Computed values

With r2SCAN ΔSCF, we obtain for a Zn atom (neighbours O at 1.97, 1.98, 2.11 and 2.31 Å; H at 1.74 Å; nearest metal Ga at 2.78 Å; 1.74 Å from the defect) at an O vacancy holding one H (charge +1; as H on metal; the missing O was bonded to 1 In and 2 Zn; nearest metals Zn at 1.8 Å, In at 2.2 Å, Zn at 2.9 Å, Ga at 3.1 Å and Ga at 3.2 Å) in low-density amorphous InGaZnO4 (5.24 g/cm³) (remark: not checked against measurements; a learned potential made the glass; without the cell's charged background, about 0.2 eV higher per unit of positive charge) an E_B(Zn 2p) − ⟨E_B(Zn 2p, defect-free film)⟩ of 0.29 eV.